DFT results

A C atom (in C7H6O; bonded to H, O and C, and to Si of the surface) of reacted benzaldehyde (inserted into a surface Si-Si bond) on Si(100)-(2×1), with one Cl on each dimer atom (coverage 0.85 per nm²) was studied in r²SCAN on r²SCAN+rVV10 geometries (remark: other products may be lower), where its net Bader charge of the carbon atom in the ground state equals -0.14 e, its C Bader charge (core-hole state, incl. hole charge) equals -0.88 e and its number of electrons gained by the adsorbate on core-hole formation from Bader analysis, which overestimates the charge transfer equals 0.36.

Within r²SCAN on r²SCAN+rVV10 geometries, a C atom (in C3H5O2; bonded to 2 O and C) of reacted EtCOOH (split into C3H5O2 (on Zr) and H (on O)) on monoclinic ZrO2(-111) hydroxylated to 4.5 bridged OH groups/nm² (0.75 nm⁻² coverage) (remark: other products may be lower) is found to have a net Bader charge of the carbon atom in the ground state of 1.65 e.

Within DFT (r2SCAN), substitutional C on the Ga site at the (111) intrinsic stacking fault in GaSb (gallium antimonide) (space group F-43m) (net charge +1 e) is found to have a Bader charge of C at the site nearest the fault plane of -1.11 e, a shortest interatomic distance from C at the site adjacent to the fault plane (closest site) of 2.311 Å, a net atomic charge of C from Bader analysis, far from the fault of -1.10 e and a shortest bond length of C in the bulk-like region away from the fault of 2.321 Å.

A C atom (bonded to 2 H, O and C; one of 3 alike) of gaseous (3-aminopropyl)triethoxysilane (APTES) (molecule in vacuo) was studied in r²SCAN on r²SCAN+rVV10 geometries, where its net Bader charge of the carbon atom in the ground state equals 0.50 e, its C Bader charge (core-hole state, incl. hole charge) equals -0.56 e and its initial-state C 1s CLS range over like atoms (max − min) equals 0.23 eV.

A C atom (in C8H13Pt; bonded to 3 H and Pt) of the adsorbed product of the step Pt(MeCp)Me3 → Pt(MeCp)Me2* + Me* on pristine molybdenum (110) substrate (0.89 nm⁻² coverage) was studied in r²SCAN on r²SCAN+rVV10 geometries (remark: the product may have lower forms), where its net Bader charge of the carbon atom in the ground state equals -0.14 e.

Within r²SCAN on r²SCAN+rVV10 geometries, a C atom (in C4H11O2Si; bonded to 3 H and C) of the adsorbed product of the step O-Si(nPr)(OMe)2* + H2O → O-Si(nPr)(OH)(OMe)* + MeOH (earlier: Si(nPr)(OMe)3 binds at O-H and loses OMe as MeOH) on amorphous SiO2 with 4.1 OH per nm² (coverage 0.69 per nm²) (remark: one small patch, and a learned potential made the glass; the surface is metastable, as it has a lower form; the product may have lower forms) is found to have a net Bader charge of the carbon atom in the ground state of -0.08 e, a C Bader charge (core-hole state, incl. hole charge) of -1.10 e and a number of electrons gained by the adsorbate on core-hole formation from Bader analysis, which overestimates the charge transfer of 0.03.

A C atom (in C2H6N; bonded to 3 H and N; C-N 1.45 Å) of reacted SiMe2(NMe2)2 (split into C4H12NSi (on Hf and O) and C2H6N (on Hf)) on bare monoclinic HfO2(-111) (coverage 0.76 per nm²) was studied in r²SCAN on r²SCAN+rVV10 geometries (remark: other products may be lower), where its net Bader charge of the carbon atom in the ground state equals 0.41 e, its C Bader charge (core-hole state, incl. hole charge) equals -0.76 e and its number of electrons gained by the adsorbate on core-hole formation from Bader analysis, which overestimates the charge transfer equals 0.19.

A C atom (bonded to 2 O and C) of intact adsorbed acetic acid on clean (110) surface of NiAl (1.08 nm⁻² coverage) was studied in r²SCAN on r²SCAN+rVV10 geometries (remark: at best metastable, as a reacted form is lower), where its net Bader charge of the carbon atom in the ground state equals 1.60 e, its C Bader charge (core-hole state, incl. hole charge) equals 0.34 e and its number of electrons gained by the adsorbate on core-hole formation from Bader analysis, which overestimates the charge transfer equals 1.04.

A C atom (in CH3; bonded to 3 H, and to Si of the surface) of reacted AlHMe2 (split into CH3Al (on Co and Si), H (on Co and Si) and CH3 (on Si)) on bare CoSi2(111), ending in a Si-Co-Si trilayer (coverage 0.91 per nm²) was studied in r²SCAN on r²SCAN+rVV10 geometries (remark: other products may be lower), where its net Bader charge of the carbon atom in the ground state equals -0.72 e, its C Bader charge (core-hole state, incl. hole charge) equals -1.37 e and its number of electrons gained by the adsorbate on core-hole formation from Bader analysis, which overestimates the charge transfer equals 0.42.

A C atom (in CH3Cl2Si; bonded to 3 H and Si) of reacted SiMeCl3 (split into CH3Cl2Si (on Ir and O) and Cl (on Ir)) on Ir(111), with a quarter layer of O in fcc hollows (2×2) (coverage 0.98 per nm²) was studied in r²SCAN on r²SCAN+rVV10 geometries (remark: other products may be lower), where its net Bader charge of the carbon atom in the ground state equals -0.80 e, its C Bader charge (core-hole state, incl. hole charge) equals -1.42 e and its number of electrons gained by the adsorbate on core-hole formation from Bader analysis, which overestimates the charge transfer equals 0.37.

Mo_Si in 4H-SiC (4H polytype, charge +2, on the Si site with 4 C at 1.89 to 1.90 Å, atom: C with 3 Si at 1.93 to 1.94 Å and 1 Mo at 1.94 Å, 1.9 Å from the defect) was studied in DFT (r2SCAN), where its net Bader charge on C in the ground state equals -2.17 e and its Δq_Bader(C) relative to the pristine bulk equals 0.56 e.

Within r²SCAN on r²SCAN+rVV10 geometries, a C atom (in C6H20N3Sn, which has no bond to the surface; bonded to 3 H and N; one of 6 alike) of reacted Sn(NMe2)4 (split into C6H20N3Sn (with H2 from the slab, with no bond to the surface) and C2H7N (with H from the slab, with no bond to the surface)) on O-terminated TiN(111) (1 ML of O on the sites of the next N layer, with H on one third of the O atoms) (1.08 nm⁻² coverage) (remark: an idealized termination; other products may be lower) is found to have a net Bader charge of the carbon atom in the ground state of 0.32 e and an initial-state C 1s CLS range over like atoms (max − min) of 0.76 eV.